DFT results

[HISS] an N vacancy near the interface of SiO2 on Si3N4, 3.1 Å into the amorphous Si3N4 from interface 1, at a site bonded to 3 Si (remark: one site in one model; the same calculation in HSE06 missed its lab check): thermodynamic transition level ε(+1/0) relative to the valence band maximum of amorphous Si₃N₄ = 2.39 eV, thermodynamic transition level ε(0/-1) relative to the valence band maximum of amorphous Si₃N₄ = 3.35 eV